Relaxed structures from a DFT study of interstitial Na at the threading mixed (a+c) dislocation in AlN (P63mc)

They can include metastable forms and reference structures, such as a clean host or a free molecule. Learned potentials proposed many of the starting structures, and made any amorphous part.

The defect in the dipole's cell (Al336N336Na, charge +1), relaxed in r2SCAN:
673
Lattice="18.421 -18.8895 1.8583 18.7425 18.8895 -2.6399 0 0 9.9566" pbc="T T T"
N 22.894 11.655 -1.532
N 16.702 11.753 -1.516
N 15.425 14.517 -1.471
N 19.825 11.719 -1.44
Al 27.522 7.204 -1.302
N 21.57 14.389 -1.281
N 18.493 14.473 -1.266
Al 25.951 9.835 -1.217
Al 13.487 9.956 -1.245
Al 26.095 4.55 -0.984
Al 15.106 7.212 -1.045
Al 24.452 7.194 -1.038
Al 16.649 9.931 -0.982
Al 22.881 9.869 -0.983
Al 24.466 12.512 -0.996
Al 15.132 12.715 -1.013
N 20.409 17.132 -0.978
Al 18.259 7.222 -0.907
Al 21.372 7.206 -0.907
Al 19.784 9.91 -0.905
N 17.322 17.263 -0.946
Al 16.827 4.523 -0.822
Al 19.954 4.526 -0.78
Al 23.041 4.518 -0.832
Al 18.295 12.638 -0.824
Al 21.409 12.58 -0.823
Al 34.514 1.136 -0.698
Al 24.811 1.837 -0.68
Al 18.658 1.829 -0.594
Al 21.739 1.825 -0.615
Al 20.095 15.316 -0.581
Al 16.972 15.418 -0.635
Al 29.592 -0.631 -0.548
Al 26.61 -0.843 -0.442
Al 18.942 18.062 -0.27
Al 9.438 0.459 -0.082
Al 28.521 -3.537 -0.029
N 7.101 4.409 -0.029
N 31.972 4.69 -0.033
Al 6.558 0.779 0.052
Al 3.506 0.877 0.065
Al 13.164 -3.681 0.261
N 8.831 7.076 0.257
N 10.389 9.867 0.349
Al 30.319 -6.13 0.405
Al 5.445 3.536 0.386
N 10.374 4.262 0.448
Al 8.627 3.429 0.586
N 29.117 4.566 0.587
N 11.965 7.109 0.598
N 27.489 7.204 0.582
N 8.719 -4.68 0.669
Al 7.196 6.195 0.677
N 13.519 9.949 0.675
N 25.918 9.855 0.67
N 7.177 -7.297 0.833
Al 11.763 -6.378 0.765
N 13.673 4.41 0.932
N 26.079 4.545 0.899
N 15.125 7.198 0.868
N 24.436 7.197 0.851
N 16.661 9.942 0.925
N 22.862 9.883 0.91
N 24.422 12.548 0.892
N 15.162 12.734 0.902
Al 10.272 -3.886 1.042
N 32.726 -0.964 1.028
Al 10.364 6.114 0.999
N 18.269 7.217 0.996
N 21.373 7.204 0.989
N 19.782 9.917 0.995
Al 10.263 -9.032 1.061
N 31.152 1.849 1.078
N 27.839 1.944 1.066
Al 30.681 3.76 1.14
N 16.847 4.502 1.086
N 19.97 4.512 1.12
N 23.048 4.507 1.062
Al 29.063 6.36 1.066
Al 11.934 8.964 1.115
Al 27.488 8.98 1.123
N 21.38 12.603 1.074
N 18.289 12.651 1.081
Al 8.745 -6.427 1.249
N 5.828 -4.586 1.185
N 34.51 1.317 1.217
N 24.822 1.822 1.215
Al 13.545 11.784 1.23
Na 32.169 -3.142 1.304
N 29.576 -0.546 1.31
N 12.491 1.609 1.313
N 15.59 1.767 1.298
N 18.68 1.81 1.307
N 21.759 1.809 1.283
N 20.049 15.348 1.314
N 16.957 15.426 1.268
Al 13.556 6.257 1.374
Al 26 6.332 1.383
Al 15.075 9.026 1.402
Al 24.416 8.975 1.411
N 7.795 -1.977 1.505
N 20.493 -0.897 1.512
N 23.57 -0.897 1.482
N 26.639 -0.854 1.454
Al 12.156 3.439 1.515
Al 27.644 3.734 1.477
Al 16.696 11.746 1.547
N 4.737 -1.834 1.607
N 11.3 -1.344 1.631
N 14.329 -0.994 1.635
N 17.413 -0.91 1.56
Al 34.362 -0.548 1.645
Al 16.713 6.321 1.568
Al 19.839 6.318 1.625
Al 22.934 6.306 1.564
Al 18.222 9.022 1.556
Al 21.333 8.994 1.558
Al 22.913 11.65 1.556
Al 19.828 11.701 1.638
N 18.909 18.099 1.622
N 22.343 -14.381 1.717
Al 7.39 -3.758 1.75
N 19.212 -3.601 1.745
N 22.294 -3.609 1.696
N 25.397 -3.598 1.711
Al 15.314 3.587 1.694
Al 21.54 3.618 1.747
Al 24.613 3.632 1.66
Al 15.359 14.499 1.682
N 19.25 -14.303 1.772
Al 31.302 -0.287 1.807
N 9.41 0.489 1.78
Al 26.394 0.975 1.849
Al 29.367 1.289 1.833
Al 18.441 3.623 1.759
Al 18.473 14.427 1.796
Al 21.559 14.364 1.801
N 20.953 -11.67 1.892
N 24.083 -11.742 1.914
N 22.543 -9.017 1.92
N 20.92 -6.305 1.865
N 24.032 -6.328 1.863
N 16.152 -3.626 1.876
N 28.585 -3.519 1.916
N 6.565 0.818 1.941
Al 23.326 0.918 1.918
Al 18.845 -17.94 1.95
N 16.238 -14.185 1.998
N 17.88 -11.6 2.041
N 19.438 -8.969 1.984
N 25.676 -9.05 2.002
N 17.831 -6.293 1.983
N 27.168 -6.303 1.98
Al 4.408 -3.643 1.988
Al 14.114 0.837 2
N 3.519 0.91 1.963
Al 17.176 0.907 1.978
Al 20.251 0.916 1.958
N 13.14 -3.761 2.126
Al 25.145 -1.776 2.137
Al 28.258 -1.655 2.111
Al 33.036 2.149 2.097
Al 20.394 17.097 2.099
Al 17.333 17.191 2.1
Al 20.765 -15.282 2.236
N 16.351 -8.961 2.198
N 14.77 -6.336 2.23
Al 18.987 -1.791 2.197
Al 22.061 -1.795 2.153
Al 11.169 0.52 2.167
Al 23.862 -4.507 2.342
Al 15.924 -1.816 2.285
Al 9.471 -1.469 2.333
Al 6.352 -1.017 2.282
Al 3.265 -0.912 2.337
N 5.464 3.571 2.292
Al 17.734 -15.207 2.368
Al 22.487 -12.614 2.43
N 14.805 -11.586 2.393
N 30.378 -6.163 2.351
Al 20.773 -4.497 2.359
Al 26.985 -4.464 2.41
Al 12.88 -1.97 2.405
Al 19.411 -12.551 2.501
Al 20.986 -9.889 2.525
Al 24.091 -9.941 2.529
N 13.273 -8.973 2.54
Al 19.394 -7.179 2.538
Al 22.478 -7.212 2.471
Al 25.599 -7.225 2.531
Al 17.716 -4.491 2.463
N 8.648 3.438 2.479
N 11.714 -6.351 2.642
Al 8.196 1.597 2.643
N 7.213 6.206 2.584
Al 27.228 -9.979 2.682
Al 17.92 -9.836 2.677
Al 16.34 -7.181 2.738
Al 28.739 -7.186 2.713
Al 14.704 -4.543 2.681
Al 5.121 1.745 2.657
Al 2.048 1.825 2.673
N 8.807 8.874 2.739
Al 16.396 -12.437 2.77
N 11.748 -11.606 2.821
N 10.144 -3.673 2.81
N 10.215 -9.012 2.941
N 30.569 3.713 2.941
N 10.416 6.111 2.922
N 29.001 6.326 2.95
Al 14.857 -14.772 2.963
Al 14.855 -9.821 2.982
Al 30.235 -4.382 3.019
Al 7.104 4.365 3.036
N 11.965 8.942 3.038
N 27.439 8.954 3.009
Al 13.294 -7.202 3.075
N 8.692 -6.376 3.127
Al 11.7 -4.561 3.144
N 13.561 11.757 3.141
Al 13.318 -12.433 3.23
Al 32.042 4.725 3.157
N 13.587 6.237 3.284
N 25.952 6.301 3.272
Al 8.792 7.049 3.321
N 15.099 9.01 3.315
N 24.38 8.957 3.301
Al 11.795 -9.851 3.379
N 12.137 3.447 3.407
N 27.573 3.677 3.358
Al 10.319 9.809 3.436
N 22.898 11.653 3.446
Al 10.263 -7.257 3.513
N 34.338 -0.618 3.507
Al 10.408 4.281 3.53
N 16.713 6.304 3.474
N 19.821 6.3 3.525
N 22.899 6.283 3.46
N 18.228 9.011 3.46
N 21.318 8.986 3.455
N 16.723 11.727 3.46
N 19.835 11.706 3.54
N 7.29 -3.672 3.615
N 32.168 -3.321 3.597
N 31.336 -0.311 3.629
N 15.295 3.565 3.601
N 21.501 3.588 3.647
N 24.561 3.595 3.555
N 15.512 14.443 3.601
N 26.346 0.941 3.749
N 29.348 1.221 3.69
N 18.412 3.597 3.663
Al 29.15 4.584 3.699
Al 11.945 7.106 3.659
Al 27.513 7.211 3.679
Al 13.499 9.916 3.749
N 18.531 14.437 3.7
N 21.583 14.382 3.695
Al 8.839 -4.635 3.787
N 23.279 0.882 3.818
Al 25.948 9.839 3.763
N 18.851 -17.884 3.855
Al 7.225 -7.276 3.93
N 4.343 -3.598 3.878
N 14.088 0.801 3.894
N 17.142 0.872 3.876
N 20.21 0.882 3.857
Al 15.11 7.198 3.936
Al 24.446 7.199 3.943
N 25.106 -1.809 4.039
N 28.216 -1.69 4.001
Al 32.709 -1.405 3.988
N 11.149 0.549 4.041
N 33.028 2.104 3.967
Al 13.648 4.45 3.995
Al 26.081 4.565 3.999
Al 16.66 9.911 3.986
Al 22.881 9.869 3.996
Al 24.467 12.514 3.982
Al 15.171 12.645 3.981
N 20.417 17.122 4
N 17.357 17.198 4.002
N 20.771 -15.249 4.136
N 18.943 -1.826 4.095
N 22.018 -1.829 4.053
Al 23.034 4.522 4.147
Al 18.261 7.216 4.071
Al 21.371 7.205 4.071
Al 19.789 9.902 4.073
Al 18.308 12.62 4.149
N 23.802 -4.536 4.243
N 15.881 -1.857 4.18
N 9.414 -1.367 4.23
N 6.295 -0.961 4.183
N 3.215 -0.864 4.235
Al 31.208 1.566 4.166
Al 27.806 1.997 4.224
Al 16.827 4.52 4.157
Al 19.952 4.525 4.198
Al 21.413 12.576 4.153
N 17.709 -15.131 4.26
N 22.488 -12.593 4.33
Al 5.843 -4.606 4.282
N 20.725 -4.526 4.256
N 26.862 -4.508 4.293
N 12.862 -2.027 4.282
Al 24.79 1.849 4.299
Al 17.049 15.374 4.336
N 19.392 -12.526 4.395
N 20.967 -9.885 4.422
N 24.088 -9.942 4.434
N 19.356 -7.196 4.432
N 22.453 -7.227 4.371
N 25.583 -7.247 4.439
N 17.665 -4.524 4.354
Al 29.612 -0.523 4.372
Al 34.511 1.069 4.353
Al 12.493 1.676 4.384
Al 15.573 1.798 4.374
Al 18.656 1.829 4.385
Al 21.732 1.827 4.364
Al 20.112 15.305 4.387
Al 26.603 -0.805 4.518
N 8.142 1.666 4.533
Al 17.409 -16.926 4.614
N 17.882 -9.843 4.566
N 28.691 -7.308 4.607
N 16.29 -7.2 4.625
N 14.637 -4.584 4.564
Al 7.742 -2.048 4.604
Al 17.394 -0.884 4.639
Al 20.465 -0.878 4.59
Al 23.536 -0.875 4.559
N 5.08 1.794 4.554
N 2.005 1.866 4.571
N 14.724 -14.959 4.719
N 16.338 -12.461 4.653
Al 4.711 -1.866 4.685
Al 11.271 -1.219 4.724
Al 14.316 -0.949 4.711
Al 18.938 18.038 4.707
Al 22.368 -14.411 4.794
N 29.824 -4.619 4.789
Al 19.19 -3.582 4.827
Al 22.249 -3.594 4.775
Al 25.302 -3.581 4.79
Al 28.299 -3.466 4.81
Al 19.301 -14.328 4.859
N 14.81 -9.834 4.863
Al 20.905 -6.294 4.944
Al 23.996 -6.317 4.936
Al 9.438 0.458 4.896
N 7.101 4.407 4.95
Al 24.076 -11.757 4.985
Al 20.969 -11.68 4.975
Al 22.533 -9.016 4.996
N 13.233 -7.235 4.958
Al 27.113 -6.296 5.036
N 11.611 -4.641 5.011
Al 16.148 -3.597 4.963
Al 6.559 0.779 5.031
Al 3.51 0.876 5.045
N 31.988 4.716 5.006
N 13.278 -12.452 5.103
Al 17.914 -11.611 5.146
Al 25.647 -9.059 5.067
Al 19.447 -8.966 5.07
Al 17.834 -6.276 5.068
Al 33.489 3.706 5.087
Al 16.328 -14.224 5.197
Al 30.235 -6.448 5.238
Al 13.164 -3.68 5.239
N 8.826 7.071 5.238
N 11.746 -9.88 5.26
Al 16.379 -8.947 5.29
Al 14.789 -6.309 5.326
N 10.203 -7.291 5.392
Al 5.445 3.536 5.366
N 10.374 4.26 5.427
N 10.362 9.854 5.352
Al 14.858 -11.578 5.485
Al 32.428 -3.412 5.528
Al 13.314 -8.972 5.638
N 8.72 -4.676 5.647
Al 8.626 3.428 5.565
N 29.119 4.544 5.584
N 11.964 7.106 5.576
N 27.493 7.197 5.563
N 25.92 9.852 5.649
Al 11.761 -6.374 5.743
Al 7.192 6.193 5.658
N 13.508 9.959 5.664
N 7.177 -7.294 5.812
N 15.122 7.198 5.849
N 24.443 7.189 5.832
Al 11.802 -11.609 5.937
N 32.789 -1.543 5.863
N 13.672 4.409 5.912
N 26.1 4.52 5.887
N 16.663 9.921 5.896
N 22.864 9.88 5.89
N 24.422 12.547 5.871
N 15.146 12.691 5.894
Al 10.258 -9.025 6.041
Al 10.273 -3.88 6.023
N 31.136 1.853 6.005
Al 30.687 3.688 6.039
N 23.052 4.505 6.042
Al 10.363 6.112 5.978
Al 29.07 6.344 6.032
N 18.271 7.212 5.975
N 21.375 7.202 5.969
N 19.781 9.914 5.975
N 27.903 1.875 6.113
N 16.847 4.501 6.065
N 19.971 4.511 6.099
Al 11.926 8.961 6.094
Al 27.49 8.973 6.1
N 18.277 12.648 6.065
N 21.379 12.603 6.053
Al 8.744 -6.422 6.228
N 5.832 -4.585 6.163
N 34.496 1.084 6.228
N 24.829 1.817 6.196
Al 13.447 11.818 6.215
N 17.018 15.423 6.23
N 29.653 -0.725 6.258
N 12.491 1.609 6.292
N 15.59 1.766 6.277
N 18.679 1.809 6.286
N 21.76 1.808 6.263
N 20.068 15.348 6.289
N 26.615 -0.85 6.417
Al 13.554 6.256 6.354
Al 26.01 6.317 6.361
Al 15.065 9.029 6.383
Al 24.419 8.97 6.389
N 17.364 -16.925 6.504
N 7.795 -1.975 6.484
N 17.41 -0.91 6.539
N 20.488 -0.897 6.49
N 23.559 -0.897 6.458
Al 12.155 3.438 6.494
Al 27.672 3.686 6.473
Al 16.711 6.321 6.547
Al 22.936 6.304 6.543
Al 18.224 9.013 6.538
Al 21.334 8.993 6.537
Al 22.913 11.648 6.534
Al 16.701 11.696 6.538
N 4.74 -1.833 6.586
N 11.298 -1.345 6.609
N 14.328 -0.995 6.613
Al 34.315 -0.753 6.602
Al 24.618 3.626 6.64
Al 19.841 6.316 6.605
Al 19.828 11.697 6.618
N 18.897 18.092 6.607
N 22.342 -14.381 6.696
Al 29.868 -4.482 6.688
Al 7.392 -3.756 6.728
N 19.205 -3.601 6.725
N 22.274 -3.611 6.677
N 25.34 -3.601 6.698
N 28.312 -3.468 6.701
Al 29.539 1.101 6.731
Al 15.314 3.587 6.673
Al 18.442 3.622 6.738
Al 21.543 3.617 6.727
Al 15.626 14.333 6.701
N 19.245 -14.307 6.75
N 20.913 -6.309 6.844
N 24.018 -6.33 6.842
Al 31.208 -1.516 6.823
N 9.41 0.491 6.758
Al 26.406 0.965 6.832
Al 18.522 14.426 6.791
Al 21.57 14.364 6.781
Al 18.86 -17.946 6.937
N 20.945 -11.674 6.873
N 24.08 -11.744 6.892
N 22.538 -9.021 6.899
N 16.15 -3.626 6.854
N 6.566 0.82 6.92
N 3.52 0.909 6.943
Al 20.251 0.915 6.937
Al 23.329 0.917 6.898
Al 32.885 1.855 6.916
N 17.858 -11.619 7.032
N 25.67 -9.054 6.978
N 19.43 -8.977 6.965
N 17.829 -6.294 6.962
N 27.147 -6.29 6.953
Al 4.414 -3.643 6.965
N 31.35 -3.475 6.99
Al 14.114 0.837 6.978
Al 17.176 0.907 6.957
N 33.439 3.653 7.02
N 16.212 -14.232 7.051
N 30.261 -6.284 7.146
N 13.138 -3.761 7.105
Al 22.053 -1.796 7.132
Al 25.125 -1.776 7.115
Al 28.185 -1.668 7.086
Al 11.169 0.521 7.145
Al 20.394 17.102 7.078
Al 17.321 17.188 7.112
Al 20.764 -15.284 7.215
N 16.351 -8.96 7.177
N 14.77 -6.336 7.209
Al 18.984 -1.791 7.176
Al 20.762 -4.5 7.34
Al 23.833 -4.512 7.328
Al 15.922 -1.816 7.263
Al 9.469 -1.464 7.311
Al 6.352 -1.015 7.261
Al 3.266 -0.913 7.314
N 5.465 3.573 7.271
Al 17.732 -15.226 7.365
Al 22.483 -12.615 7.409
N 14.802 -11.578 7.363
Al 22.471 -7.217 7.45
Al 17.712 -4.492 7.442
Al 26.912 -4.459 7.414
Al 12.879 -1.971 7.384
Al 19.399 -12.558 7.484
Al 20.98 -9.893 7.505
Al 24.087 -9.943 7.507
N 13.274 -8.973 7.52
Al 19.388 -7.185 7.518
Al 25.59 -7.228 7.501
N 8.648 3.441 7.458
N 11.714 -6.353 7.621
Al 8.195 1.6 7.622
Al 5.12 1.747 7.635
Al 2.041 1.818 7.65
N 7.219 6.217 7.565
Al 27.214 -9.987 7.674
Al 17.909 -9.852 7.657
Al 16.339 -7.183 7.718
Al 28.722 -7.188 7.72
Al 14.703 -4.544 7.66
Al 16.351 -12.493 7.755
N 11.761 -11.612 7.814
N 10.145 -3.675 7.791
N 10.217 -9.015 7.922
N 10.418 6.119 7.9
N 29.014 6.308 7.919
Al 14.855 -9.826 7.958
N 30.582 3.622 7.954
Al 7.106 4.371 8.015
N 27.444 8.946 7.987
N 11.971 8.954 8.008
Al 13.294 -7.204 8.054
N 8.692 -6.378 8.106
Al 11.7 -4.563 8.123
Al 32.103 4.637 8.052
N 13.518 11.819 8.145
Al 13.343 -12.454 8.218
N 25.963 6.288 8.249
N 27.602 3.643 8.346
N 13.585 6.244 8.264
Al 8.802 7.069 8.3
N 15.091 9.031 8.292
N 24.382 8.954 8.279
Al 11.799 -9.856 8.357
N 12.137 3.45 8.385
N 22.902 6.281 8.438
N 18.219 9.022 8.441
N 21.315 8.99 8.434
Al 10.362 9.878 8.402
Al 10.263 -7.26 8.491
N 34.35 -0.659 8.484
N 24.572 3.586 8.533
Al 10.41 4.288 8.509
N 16.711 6.31 8.452
N 19.82 6.303 8.504
N 7.292 -3.672 8.594
N 29.466 1.069 8.626
N 15.295 3.567 8.579
N 18.413 3.598 8.641
N 21.505 3.587 8.626
Al 11.945 7.12 8.637
Al 31.14 -3.245 8.743
N 31.158 -1.416 8.69
N 26.372 0.907 8.728
N 32.685 1.336 8.686
Al 29.155 4.587 8.673
N 18.859 -17.914 8.837
Al 8.839 -4.637 8.765
N 20.214 0.882 8.836
N 23.291 0.878 8.797
Al 7.226 -7.278 8.908
N 4.348 -3.597 8.857
N 14.089 0.802 8.873
N 17.144 0.872 8.855
N 22.023 -1.83 9.033
N 25.108 -1.818 9.019
N 28.199 -1.76 9.004
N 11.149 0.549 9.019
Al 31.012 2.014 9.049
Al 13.648 4.454 8.972
N 20.769 -15.255 9.114
N 18.946 -1.827 9.074
Al 27.863 1.935 9.137
N 17.712 -15.196 9.242
N 20.738 -4.527 9.237
N 23.842 -4.536 9.231
N 15.883 -1.858 9.159
N 9.414 -1.366 9.208
N 6.295 -0.96 9.162
N 3.214 -0.864 9.213
Al 32.666 -0.554 9.219
N 22.488 -12.593 9.309
Al 5.846 -4.607 9.26
N 17.669 -4.526 9.334
N 26.994 -4.491 9.332
N 12.863 -2.027 9.261
N 19.386 -12.544 9.375
N 20.967 -9.889 9.401
N 24.094 -9.936 9.413
N 19.357 -7.201 9.412
N 22.461 -7.226 9.351
N 25.607 -7.237 9.414
Al 12.493 1.677 9.362
Al 15.575 1.799 9.352
N 17.876 -9.86 9.546
N 14.639 -4.586 9.543
Al 23.542 -0.88 9.539
N 8.142 1.667 9.512
N 5.077 1.795 9.533
N 1.996 1.866 9.549
Al 17.37 -17.003 9.559
N 16.316 -12.511 9.633
N 27.249 -9.979 9.586
N 16.29 -7.207 9.605
N 28.793 -7.165 9.645
Al 7.743 -2.048 9.582
Al 17.396 -0.884 9.617
Al 20.469 -0.879 9.569
N 30.211 -4.349 9.732
Al 4.712 -1.865 9.664
Al 11.271 -1.219 9.703
Al 14.317 -0.949 9.69
Al 19.285 -14.35 9.836
Al 22.365 -14.412 9.772
N 14.809 -9.854 9.845
Al 19.197 -3.584 9.806
Al 22.269 -3.595 9.754
Al 25.363 -3.581 9.773
N 13.235 -7.241 9.937
Al 20.908 -6.297 9.923
Al 24.009 -6.318 9.916
Al 16.15 -3.598 9.941
Al 24.076 -11.754 9.964
Al 20.963 -11.687 9.951
Al 19.442 -8.974 10.046
Al 22.534 -9.017 9.975
Al 17.835 -6.28 10.047
Al 27.137 -6.292 10.032
N 11.613 -4.645 9.99
Al 16.252 -14.32 10.063
N 13.295 -12.506 10.097
Al 17.895 -11.64 10.108
Al 25.653 -9.049 10.051
N 11.754 -9.894 10.239
Al 16.377 -8.957 10.267
Al 14.79 -6.312 10.304
N 10.206 -7.296 10.371
Al 14.862 -11.603 10.464
Al 13.316 -8.979 10.615
Al 11.814 -11.628 10.901
N 17.349 -16.902 11.453
